Calculations on Nb2Pd [P4/nmm] with MS-PBEl yield a formation energy of -0.25 eV/atom.
Calculations on AgAl2Te3I [Cm] with MACE-MPA-0 (machine-learned potential) yield a volume of 34.8 Å³/atom.
With HSE06, we obtain for Ba3SrPt2I2 [Pm] a volume of 36.6 Å³/atom.
With HSE06, we obtain for Sc4SnO8 [C2/m] (at the lattice parameters of Sc4GeO8) a calculated band gap of 5.88 eV.
With HSE06, we obtain for B2PN [R3m] a calculated band gap of 1.17 eV.
Calculations on Ti6RhNi [Pm-3] with HSE06 yield a formation energy of -0.28 eV/atom.
Calculations on AgCuFe2O4 [P-6m2] with optB88-vdW (remark: doubtful: it includes the strain energy of another functional's geometry) yield a formation energy of -1.13 eV/atom.
With PBEsol+SOC, we obtain for KZn4P2As [P4/mmm] (remark: doubtful: the gap is so narrow that the bands may be inverted) a hole mass (harmonic mean over directions) of 0.475 m_e.
Calculations on Hg7S4Se3 [R3m] with PET-OMat-S (machine-learned potential) yield an elastic constant C44 of 13.52 GPa, a Poisson's ratio (Hill average) of 0.344, a longitudinal speed of sound in a polycrystal of 2.975 km/s, a transverse speed of sound in a polycrystal of 1.451 km/s and an elastic Debye temperature of 158.6 K.
Calculations on TiSnS3Se [C2/m] with HSE06 yield a formation energy of -0.85 eV/atom.
Calculations on Ga2SeSTe [Cc] with r2SCAN yield a volume of 27.6 Å³/atom.
With r2SCAN, we obtain for Ni3Sn [P63/mmc] (-0.8% biaxial strain in the (10-10) plane) a density of states within about 0.2 eV of the Fermi level of 0.558 states/eV per atom, an energy relative to the unstrained cell of 1.663 meV/atom and a mean in-plane stress, positive in tension of -2.723 GPa.